Computed values

| crystal | space group | case | functional | result | observed |
|---|---|---|---|---|---|
| rhombohedral Br1 Ir1 S1 | R-3 | non-spin-polarized | r2SCAN+rVV10 | enthalpy of formation -0.43 eV atom⁻¹ | - |
| orthorhombic chromium oxybromide (CrOBr) | Pmmn | - | r2SCAN+U+rVV10 | enthalpy of formation -1.71 eV atom⁻¹ | - |
| monoclinic lithium orthoborate (Li3BO3) | P2_1/c | - | r2SCAN+rVV10 | E_hull (compound itself excluded from the hull) -74 meV per atom | - |
| orthorhombic Mo1 Ni3 Re4 | Amm2 | - | r2SCAN | average volume per atom 13.2 Å³ per atom | - |
| ScNbS2 | P21/m | - | r2SCAN | bulk modulus K 126 GPa | - |
| orthorhombic Ga1 La1 Pd2 | Cmcm | - | PBE | enthalpy of formation -0.82 eV atom⁻¹ | - |
| BaCoSiO4 | I-4 | - | r2SCAN+U | calculated minimum direct band gap 3.91 eV | - |
| HCl | Cmc21 | - | rev-vdW-DF2 | magnetization M 0.00 μB/atom | - |
| hexagonal Br3 Co1 Rb1 | P6_3/mmc | - | r2SCAN+rVV10 | magnetization M 0.00 μB/atom | - |
| hexagonal CoNiP | P-62m | - | r2SCAN | average volume per atom 10.5 Å³ per atom | - |
| rhombohedral Cu1 K1 S4 Zr2 | R-3m | - | r2SCAN | magnetization M 0.00 μB/atom | - |
| monoclinic F7 Fe3 Hg2 O2 | C2/m | - | r2SCAN+U | enthalpy of formation -2.06 eV atom⁻¹ | - |
| hexagonal Cs1 Pa1 S3 | P6_3/mmc | - | r2SCAN+rVV10 | average volume per atom 32.8 Å³ per atom | - |
| orthorhombic Ba1 Cu2 O4 | Fmmm | - | r2SCAN | crystal density 4.98 g/cm^3; E_hull (compound itself excluded from the hull) 5 meV per atom; E_coh 4.47 eV atom⁻¹ | - |
| tetragonal barium titanate | P4mm | - | r2SCAN | enthalpy of formation -3.41 eV atom⁻¹ | formation enthalpy -1659.8 kJ/mol (298 K) |
| BaSrIn2Ge2 | P63/mmc | - | r2SCAN | shear modulus of elasticity 26 GPa; elastic modulus 64 GPa | - |
| CsCl-type MnRh | - | - | r2SCAN+rVV10 | largest local moment 3.67 Bohr magnetons; saturation magnetization 1.77 T; absolute value of the spin polarization at EF 70 %; energetic preference for ferromagnetism over the lowest-lying alternative ordering 5 meV per magnetic atom | MnRh (tetragonal CuAu (L1_0) type, P4/mmm): ordered moment 2.3 μB (for Mn, 77 K, neutron diffraction) |
| orthorhombic La3 N1 S3 | Pnma | - | a learned potential, on a structure that the potential relaxed and DFT didn't | volume of the MLFF-optimized structure without DFT optimization 23.59 Å³ per atom; energy of formation ΔEf from a machine-learned interatomic potential at the geometry optimized with that potential rather than DFT -2.295 eV atom⁻¹; MLIP energy above competing phases (MLIP-relaxed structure, no DFT relaxation) -20 meV per atom | - |
| hexagonal Al1 As1 Li8 | P6_3mc | - | PBE | magnetization M 0.00 μB/atom | - |
| PaNiSi | P-3m1 | - | r2SCAN | crystal density 9.96 g/cm^3; E_hull (compound itself excluded from the hull) 13 meV per atom; E_coh 5.94 eV atom⁻¹; density of states at the Fermi energy 0.84 per eV per atom | - |
| tetragonal F1 La1 Na2 O4 Si1 | I4/mcm | - | r2SCAN | average volume per atom 12.0 Å³ per atom | - |
| triclinic I1 Li2 O7 V1 | P-1 | - | r2SCAN+U | bulk modulus K 70 GPa | - |
| Hf2ZrN4 | Cmcm | - | r2SCAN+rVV10 | crystal density 10.05 g/cm^3; E_hull (compound itself excluded from the hull) -9 meV per atom; E_coh 7.44 eV atom⁻¹ | - |
| ZrRhSi | Pnma | - | r2SCAN | enthalpy of formation -1.16 eV atom⁻¹ | - |